First-principles data

## hexagonal close-packed iridium, under biaxial strain of -1% in the (0001) plane
AM05+SOC results
remark: doubtful
mean Fermi speed: 5.020 10⁵ m/s